Simulation summary

1. cubic Mg3AsH3 in Pm-3m: WC direction-averaged hole mass mh (harmonic mean) 0.655 m₀
2. tetragonal Na2HgI4 in I-4, +2% biaxial strain in the (001) plane, other dimensions held: DFT (PBE) direction-averaged hole mass mh (harmonic mean) 1.057 m₀